{"compound": "BeCu2GeTe4", "space_group": "I-4, tetragonal", "method": "PET-OMAD-S+D3(BJ) (machine-learned potential)", "compression modulus [GPa]": 63}
{"compound": "AlGaIr2", "space_group": "Fm-3m, cubic", "method": "PBEsol", "compression modulus [GPa]": 251}
{"compound": "LaO2", "space_group": "Fm-3m, cubic", "method": "PBEsol", "compression modulus [GPa]": 126}
{"compound": "C2InSnTa4", "space_group": "P-6m2, hexagonal", "method": "HSE06", "compression modulus [GPa]": 191}